Computed values

| Compound | Symmetry | Method | Result |
|---|---|---|---|
| Zr2CuZn3 | Pmm2 | r2SCAN | electric field gradient V_zz at Cu 5.70 ×10²¹ V/m²; asymmetry parameter of the electric field gradient at Cu 0.05; Cu quadrupolar coupling magnitude 30.3 MHz; highest Cu NQR frequency 15.2 MHz |
| Rb2GeSi3O9 | P63/m | r2SCAN | electric field gradient V_zz at Rb 7.27 ×10²¹ V/m²; asymmetry parameter of the electric field gradient at Rb 0.00; Rb quadrupolar coupling magnitude 23.5 MHz; highest Rb NQR frequency 11.7 MHz; electric field gradient V_zz at Ge -1.48 ×10²¹ V/m²; asymmetry parameter of the electric field gradient at Ge 0.00 |
| Cr2Rh3Ir3 | P-6m2 | r2SCAN | electric field gradient V_zz at Rh 2.83 ×10²¹ V/m²; asymmetry parameter of the electric field gradient at Rh 0.88 |
| LaSi5 | C2/m | r2SCAN | electric field gradient V_zz at La -7.32 ×10²¹ V/m²; asymmetry parameter of the electric field gradient at La 0.91; La quadrupolar coupling magnitude 36.5 MHz; highest La NQR frequency 7.11 MHz |
| RhPt12Ga3 | P4/mmm | r2SCAN | electric field gradient V_zz at Rh 2.25 ×10²¹ V/m²; asymmetry parameter of the electric field gradient at Rh 0.00 |
| EuNiAl9 | P63/mmc | r2SCAN | electric field gradient V_zz at Eu -4.47 ×10²¹ V/m²; asymmetry parameter of the electric field gradient at Eu 0.00; Eu quadrupolar coupling magnitude 97.5 MHz; highest Eu NQR frequency 29.3 MHz; electric field gradient V_zz at Ni 0.04 ×10²¹ V/m²; asymmetry parameter of the electric field gradient at Ni 0.91 |
| ScTaGa | P4/nmm | r2SCAN | electric field gradient V_zz at Sc -2.38 ×10²¹ V/m²; asymmetry parameter of the electric field gradient at Sc 0.00; Sc quadrupolar coupling magnitude 12.7 MHz; highest Sc NQR frequency 2.72 MHz; electric field gradient V_zz at Ta -1.96 ×10²¹ V/m²; asymmetry parameter of the electric field gradient at Ta 0.00 |
| RbKNbBr6 | P-31c | r²SCAN+rVV10 | electric field gradient V_zz at Br 19.9 ×10²¹ V/m²; asymmetry parameter of the electric field gradient at Br 0.43; Br quadrupolar coupling magnitude 148 MHz; highest Br NQR frequency 76.3 MHz |
| HfTiFe2 | P4/mmm | r2SCAN | electric field gradient V_zz at Hf -1.51 ×10²¹ V/m²; asymmetry parameter of the electric field gradient at Hf 0.00; Hf quadrupolar coupling magnitude 123 MHz; highest Hf NQR frequency 26.4 MHz; electric field gradient V_zz at Ti -0.10 ×10²¹ V/m²; asymmetry parameter of the electric field gradient at Ti 0.00 |
| La3Pt8Sb | R3m | r2SCAN | electric field gradient V_zz at Sb 6.69 ×10²¹ V/m²; asymmetry parameter of the electric field gradient at Sb 0.00; Sb quadrupolar coupling magnitude 87.9 MHz; highest Sb NQR frequency 26.4 MHz |
| KLiWO4·H2O | Pbca | r2SCAN | electric field gradient V_zz at K -0.68 ×10²¹ V/m²; asymmetry parameter of the electric field gradient at K 0.83; K quadrupolar coupling magnitude 0.992 MHz; highest K NQR frequency 0.550 MHz; electric field gradient V_zz at Li -0.056 ×10²¹ V/m²; asymmetry parameter of the electric field gradient at Li 0.39 |
| Rb2Ti2Se5 | C2/c | r²SCAN+rVV10 | electric field gradient V_zz at Rb 2.84 ×10²¹ V/m²; asymmetry parameter of the electric field gradient at Rb 0.38; Rb quadrupolar coupling magnitude 9.15 MHz; highest Rb NQR frequency 4.69 MHz; electric field gradient V_zz at Ti 2.25 ×10²¹ V/m²; asymmetry parameter of the electric field gradient at Ti 0.48 |
| Ba3SrGe2O8 | P-3m1 | r2SCAN | electric field gradient V_zz at Sr -6.78 ×10²¹ V/m²; asymmetry parameter of the electric field gradient at Sr 0.00; Sr quadrupolar coupling magnitude 50.0 MHz; highest Sr NQR frequency 8.33 MHz; electric field gradient V_zz at Ge -4.90 ×10²¹ V/m²; asymmetry parameter of the electric field gradient at Ge 0.00 |
| CoPtNpO6 | P-31c | r²SCAN+U | electric field gradient V_zz at Co 9.36 ×10²¹ V/m²; asymmetry parameter of the electric field gradient at Co 0.00; Co quadrupolar coupling magnitude 95.0 MHz; highest Co NQR frequency 20.4 MHz; electric field gradient V_zz at O 11.1 ×10²¹ V/m²; asymmetry parameter of the electric field gradient at O 0.77 |
| Sr2CaPt4Zn3 | P-4m2 | r2SCAN | electric field gradient V_zz at Sr -1.22 ×10²¹ V/m²; asymmetry parameter of the electric field gradient at Sr 0.66; Sr quadrupolar coupling magnitude 8.99 MHz; highest Sr NQR frequency 1.44 MHz; electric field gradient V_zz at Ca 1.93 ×10²¹ V/m²; asymmetry parameter of the electric field gradient at Ca 0.00 |
| CuSnF6 | P-1 | r2SCAN | electric field gradient V_zz at Cu -26.4 ×10²¹ V/m²; asymmetry parameter of the electric field gradient at Cu 0.02; Cu quadrupolar coupling magnitude 140 MHz; highest Cu NQR frequency 70.2 MHz; electric field gradient V_zz at Sn -10.0 ×10²¹ V/m²; asymmetry parameter of the electric field gradient at Sn 0.08 |
| ZrTaAlC | P-3m1 | r2SCAN | electric field gradient V_zz at Zr 5.66 ×10²¹ V/m²; asymmetry parameter of the electric field gradient at Zr 0.00; Zr quadrupolar coupling magnitude 24.1 MHz; highest Zr NQR frequency 7.22 MHz; electric field gradient V_zz at Ta 1.34 ×10²¹ V/m²; asymmetry parameter of the electric field gradient at Ta 0.00 |
| CsTc2F11 | Ibam | r2SCAN | electric field gradient V_zz at Cs 4.86 ×10²¹ V/m²; asymmetry parameter of the electric field gradient at Cs 0.60; Cs quadrupolar coupling magnitude 0.403 MHz; highest Cs NQR frequency 0.083 MHz; electric field gradient V_zz at Tc -7.33 ×10²¹ V/m²; asymmetry parameter of the electric field gradient at Tc 0.02 |
| As2P | C2/m | r²SCAN+rVV10 | electric field gradient V_zz at P -7.36 ×10²¹ V/m²; asymmetry parameter of the electric field gradient at P 0.04 |
| ScFe22B6 | Fm-3m | r2SCAN | electric field gradient V_zz at Sc 0.00 ×10²¹ V/m²; electric field gradient V_zz at B 0.32 ×10²¹ V/m²; asymmetry parameter of the electric field gradient at B 0.00; B quadrupolar coupling magnitude 0.317 MHz; highest B NQR frequency 0.158 MHz |
| Ra4CaSe5 | R-3m | r²SCAN+rVV10 | electric field gradient V_zz at Ca 1.22 ×10²¹ V/m²; asymmetry parameter of the electric field gradient at Ca 0.00; Ca quadrupolar coupling magnitude 1.21 MHz; highest Ca NQR frequency 0.258 MHz |
| Sr2Al2O5 | Ima2 | r2SCAN | electric field gradient V_zz at Sr 5.11 ×10²¹ V/m²; asymmetry parameter of the electric field gradient at Sr 0.56; Sr quadrupolar coupling magnitude 37.7 MHz; highest Sr NQR frequency 6.13 MHz |
| K5GaI6 | C2/m | r²SCAN+rVV10 | electric field gradient V_zz at Ga -0.087 ×10²¹ V/m²; asymmetry parameter of the electric field gradient at Ga 0.26; Ga quadrupolar coupling magnitude 0.360 MHz; highest Ga NQR frequency 0.182 MHz |
| Ni6PdCu5 | Immm | r2SCAN | electric field gradient V_zz at Pd 0.86 ×10²¹ V/m²; asymmetry parameter of the electric field gradient at Pd 0.35; Pd quadrupolar coupling magnitude 13.8 MHz; highest Pd NQR frequency 4.04 MHz |